First-principles data

At the DFT-HSE06 level, the Cd_In defect (6-fold site) in Ba₂In₂O₅ (barium indium oxide) in Ima2, orthorhombic (1 in 8) (remark: doubtful: it includes the strain energy of another functional's geometry) shows a substitution energy of 3.23 eV.

At the DFT-r2SCAN level, the Ge_Te defect in AgAlTe₂ (silver aluminium telluride) in I-42d, tetragonal (1 in 16) shows a substitution energy of 2.33 eV.

According to WC, Si substituting for Rh in CsCl-type RhIn in Pm-3m (1 in 16) (remark: doubtful: it includes the strain energy of another functional's geometry) has a substitution energy of 2.42 eV.

At the DFT-PBEsol level, the Al_Be defect in BeZn₃Te₄ in P3m1, trigonal (1 in 4) shows a substitution energy of 0.83 eV.

At the DFT-PBEsol level, Si substituting for C (site 3 of 3) in Cu2C3S3 in P-1 (1 in 12) shows a substitution energy of 1.03 eV.

At the AM05 level, the In_Zn defect in Ba₃Pd₄Zn₄ in I-42m, tetragonal (1 in 12) (remark: doubtful: it includes the strain energy of another functional's geometry) shows a substitution energy of -0.36 eV.

According to DFT-HSE06, the As_Bi defect in La₂Sc₂Bi₂P in I4/mmm, tetragonal (1 in 10) has a substitution energy of -0.22 eV.

According to r2SCAN+D3(BJ), the Si_Ge defect in MgAg₂GeS₄ in Pmn2₁, orthorhombic (1 in 4) has a substitution energy of -1.07 eV.

At the DFT-PBEsol level, I substituting for Te in Cs2PbTe2 in C2/c (1 in 12) shows a substitution energy of -0.42 eV.

According to DFT-r2SCAN, the Ge_In defect (site 2 of 2) in BaIrIn₂ in R3m, rhombohedral (1 in 16) has a substitution energy of -0.05 eV.

According to DFT-r2SCAN, the Si_As defect in InAl₂As₂Sb in I-4m2, tetragonal (1 in 10) (remark: doubtful) has a substitution energy of 1.90 eV.

At the BEEF-vdW level, Mo substituting for Au in L10 AuCu in P4/mmm (1 in 16) (remark: doubtful: it includes the strain energy of another functional's geometry) shows a substitution energy of 1.62 eV.

At the rMS-RPBEl level, Ru substituting for Ir in ZrTaIr2 in P4/mmm (1 in 16) (remark: doubtful: it includes the strain energy of another functional's geometry) shows a substitution energy of 0.49 eV.

According to r2SCAN+D3(BJ)+SOC, the Ca_Ba defect (site 1 of 2) in Ba₄La₃YTe₈ in R-3m, rhombohedral (1 in 8) (remark: doubtful: it includes the strain energy of another functional's geometry) has a substitution energy of 0.93 eV.

At the MACE-MPA-0 (machine-learned potential) level, the As_Ge defect in BaRh₃Ge₂ in P6/mmm, hexagonal (1 in 12) shows a substitution energy of 0.18 eV.

At the DFT-PBEsol level, the In_Mg defect in MgCu₂Zn₄ in I4/mmm, tetragonal (1 in 4) shows a substitution energy of 0.79 eV.

According to DFT-HSE06, the P_N defect (next to 4 Al and 2 In) in Sc₂InAl₃N₆ in Pmm2, orthorhombic (1 in 24) (remark: doubtful: it includes the strain energy of another functional's geometry) has a substitution energy of 3.63 eV.

According to vdW-DF3-opt2, the Pd_Au defect (site 1 of 2) in Sr₄Au₃Bi in I4/mmm, tetragonal (1 in 15) has a substitution energy of 0.62 eV.

At the DFT (LDA) level, the Cd_Ni defect in hexagonal Ni₃Sn (1 in 18) (remark: doubtful: it includes the strain energy of another functional's geometry) shows a substitution energy of 1.19 eV.

At the vdW-DF3-opt1 level, Y substituting for La in La2Pd4ZnAl3 in C222 (1 in 8) (remark: doubtful: it includes the strain energy of another functional's geometry) shows a substitution energy of 0.07 eV.

At the PET-OMAD-S (machine-learned potential) level, the As_S defect in WSTe in F-43m, cubic (1 in 16) shows a substitution energy of 1.67 eV.

At the PET-OMat-S (machine-learned potential) level, the Cu_Mg defect in ordered Mg₀.₂₅Zn₀.₇₅S₀.₂₅Se₀.₇₅ in Cm, monoclinic (1 in 4) shows a substitution energy of 2.46 eV.

According to DFT-r2SCAN, P substituting for S in Y6ZnTe3S2 in C2/m (1 in 6) has a substitution energy of 0.62 eV.

According to SevenNet-0 (machine-learned potential), the Sn_As defect (site 2 of 2) in Ga₆PAs₅ in P31m, trigonal (1 in 15) has a substitution energy of 1.04 eV.

At the BEEF-vdW level, the P_S defect (site 2 of 2) in ordered Cd₀.₅Zn₀.₅S₀.₇₅Se₀.₂₅ in Amm2, orthorhombic (1 in 12) (remark: doubtful: it includes the strain energy of another functional's geometry) shows a substitution energy of 2.32 eV.

At the DFT-r2SCAN level, the Ag_Si defect (next to 3 Co and 6 Ti) in TiCoSi in P-62m, hexagonal (1 in 9) shows a substitution energy of 3.83 eV.

According to DFT-HSE06, the Se_O defect (site 3 of 5) in weberite-type Gd₃TaO₇ in C222₁, orthorhombic (1 in 28) has a substitution energy of 5.07 eV.

According to PET-OMAD-S (machine-learned potential), Ag substituting for Cu in VCuGa2 in P4/mmm (1 in 8) has a substitution energy of 0.66 eV.

At the vdW-DF-cx level, Ba substituting for K (site 1 of 2) in K3Ta2PbO9 in P-3m1 (1 in 6) (remark: doubtful: it includes the strain energy of another functional's geometry) shows a substitution energy of -4.66 eV.

According to MACE-MPA-0 (machine-learned potential), the Si_P defect (next to 2 Al and 2 Ga) in ordered Ga₀.₂₅Al₀.₇₅P₀.₅Sb₀.₅ in Cm, monoclinic (1 in 12) has a substitution energy of 1.36 eV.

According to DFT-r2SCAN, Mn substituting for Ag in SrAgO2 in P4/mmm (1 in 8) has a substitution energy of -4.03 eV.

At the PET-OMat-S (machine-learned potential) level, the Au_Nb defect (11-fold site) in Nb₅Si₃ (pentaniobium trisilicide) in Fmmm, orthorhombic (1 in 20) shows a substitution energy of 1.97 eV.